When Mn at an interstitial site in α-germanium telluride (R3m) is calculated with r2SCAN+rVV10, the closest manganese–tellurium distance, charge state +2 is 2.69 Å and the closest manganese–tellurium distance, charge state +1 is 2.70 Å.